1. Rh [Fm-3m], adsorbed atomic Cl on the (111) surface, unreconstructed, with the B step (close-packed, with a triangular microfacet), on the vicinal (332) surface with terraces 12.3 Å wide, one Cl per 8.0 Å of step, with Cl in the terrace's middle, in an fcc hollow, bonded to 3 Rh of the terrace: DFT (PBEsol) height relative to the unrelaxed terrace 1.77 Å, nearest Cl–Rh separation 2.39 Å
2. amorphous InGaZnO$_4$ with 6.9 OH/nm², band of the antisymmetric C-H stretch of CH3 bonded to Sn (6 modes per cell) at the reacting site before the step O-SnMe3* + H2O → O-SnMe2(OH)* + CH4 (earlier: SnMe4 binds at O-H and loses Me as CH4), 1.2 nm² cell: r2SCAN+rVV10 (remark: one small patch, and a learned potential made the glass) d$_{avg}$ of the bonds involved in the stretching mode 1.091 Å, Cartesian interatomic force constant along the bond 30.9 eV/Å²
3. pristine (110) surface of rutile SnO$_2$, ordered monolayer of the alcohol C4H10O (R-OH → RO* + H*, R = butyl, H* on a surface anion), 3.11 molecules per nm², 2 per cell: rev-vdW-DF2 (remark: this kind of calculation missed its lab check; sensitive to the slab's thickness; such tilts were far too large) mean chain tilt from the substrate normal 59.5 degrees
4. hydroxylated m-HfO$_2$(-111) with 2.3 terminal and 2.3 bridging OH groups per nm², band of the symmetric Hf-O stretch of OH bonded to two Hf (2 modes per cell) at the reacting site before the step O-H* + O-Hf(OH)3* → (O)2Hf(OH)2* + H2O (earlier: HfCl4 binds at O-H and loses Cl as HCl, then H2O replaces the grafted group's Cl with OH, releasing HCl (three times)), 1.3 nm² cell: rev-vdW-DF2 d$_{avg}$ of the bonds involved in the stretching mode 2.121 Å
5. theta-Al$_2$O$_3$ [C2/m, no. 12], H–F complex (H$_\text{i}$–F$_\text{O}$), charge -1, spin 1/2, on the O site with 3 Al at a mean 1.83 Å, about C1 symmetry, nucleus: H with 2 Al at 1.65 to 1.66 Å, part of the defect, 2.86 Å from the atom with the most spin: DD-PBE0 on HSE06 geometries (remark: this charge is never the stable one) isotropic hyperfine constant a of the ¹H nucleus 9.90 MHz, ¹H dipolar hyperfine coupling T (A∥ = a$_{iso}$ + 2T) 4.35 MHz, net spin within the atom's Voronoi cell 0.032 electrons
6. SiO$_2$(101) (α-cristobalite, 4.9 single silanols/nm²), band of the Si-O stretch of OH bonded to Si (mixed with the motion of the slab's own bonds; the higher in wavenumber of 2 such; one mode per cell) at the reacting site before the step O-HfCl3* + O → O-HfOCl2* + Cl (earlier: HfCl4 binds at O-H and loses Cl as HCl), 1.6 nm² cell: DFT (PBEsol) (remark: not checked against measurements) out-of-plane IR intensity per cell 8.8 km/mol
7. TiC [Fm-3m, no. 225], dissolved Ca, rich limits set by the pure elements or spontaneous vacancies, ignoring other compounds: DFT (r2SCAN) (remark: this method missed its lab check; this route is in doubt) equilibrium activation energy for diffusion by the Ti vacancy mechanism, relative to its most stable site (Ti-rich limit) 8.03 eV, equilibrium activation energy for diffusion by the Ti vacancy mechanism, relative to its most stable site (C-rich limit) 7.22 eV
8. fluorine incorporated in place of oxygen in an amorphous In-Ga-O network (In-to-Ga ratio of 1 to 5), at an O site originally bonded to Ga at 1.84 Å, Ga at 1.84 Å, Ga at 1.92 Å: DD-PBE0 (remark: a learned potential made the glass; not checked against measurements; one site in one model; one of its charges may have a lower form; it settled at another place or with other bonds; includes a lasting rearrangement of the glass) (1−/1+) thermodynamic transition level below the conduction band edge -0.09 eV